DFT results

Calculations on SrSiV2O8 (P-3) with HSE06 yield a theoretical band gap of 4.63 eV.
With PBEsol, we obtain for an Al₅PAsSb₃(112̄0) slab (No. 160) (4.2 Å film) an ionization potential of 5.41 eV.
With WC, we obtain for WCrO₄ (No. 65) (remark: not the ground state) a density of states within about 0.4 eV of the Fermi level of 0.247 states/eV per atom, a spin polarisation near the Fermi level of 14.03 % and a largest spin moment on one atom of 2.757 μB.
With HSE03, we obtain for LaCr₂P₂ (No. 139) a density of states within about 0.4 eV of the Fermi level of 0.493 states/eV per atom, a spin polarisation near the Fermi level of -29.40 % and a largest spin moment on one atom of 2.785 μB.
Calculations on Nb_Sc (site 1 of 2) in scandium(III) sulfide (No. 70) (1 in 16) with DD-RSH-CAM yield a theoretical gap between filled and empty levels of 1.097 eV, a net spin moment of the cell of 2 μB and a largest spin moment on one atom of 1.179 μB.
With HISS, we obtain for As_Sb in EuMg₂Sb₂ (No. 164) (25% As) a density of states within about 0.4 eV of the Fermi level of 0.001 states/eV per atom, a net spin moment of the cell of 14 μB and a largest spin moment on one atom of 7.000 μB.
Calculations on neutral Ir_Sc in Sc₂IrInO₈ (No. 65) (24-atom cell, from the pure elements) with LDA (remark: doubtful: it includes the strain energy of another functional's geometry) yield a formation energy of 6.22 eV.
With LDA, we obtain for a B11 TiAg(101) slab (No. 129) (5.4 Å film) (remark: doubtful) a density of states within about 0.2 eV of the Fermi level of 1.064 states/eV per atom.
Calculations on the (0001) surface of Mn2Ga2Si (P-3m1) (14.9 Å film) with HSE06 yield a theoretical band gap of 0.00 eV.
With HSE06, we obtain for Sn_Al (next to 4 As) in Ga₅Al₂P₃As₄ (No. 1) (1 in 4) (remark: doubtful: it includes the strain energy of another functional's geometry) a substitution energy of 2.31 eV.
Calculations on a TiAgAl₂(100) slab (No. 119) (3.9 Å film) with WC yield a work function of 3.88 eV.
With r2SCAN, we obtain for Ta5Sb4 (I4/m) a density of states within about 0.4 eV of the Fermi level of 0.374 states/eV per atom.
Calculations on Hf substituting for La in LaPd4Al (Cmmm) (1 in 6) with HSE06 yield a density of states within about 0.4 eV of the Fermi level of 0.322 states/eV per atom.
Calculations on Zn_In (site 4 of 6) in In₃GaSe₂S₂ (No. 156) (1 in 18) with r2SCAN+D3(BJ)-ATM yield a substitution energy of 0.81 eV.
Calculations on TiMnSb (No. 62) with BEEF-vdW (remark: doubtful) yield a net magnetic moment of 0.68 μB per atom.
With r2SCAN+rVV10, we obtain for Ti6CoCu5 (Cmm2) a formation energy of -0.13 eV per atom.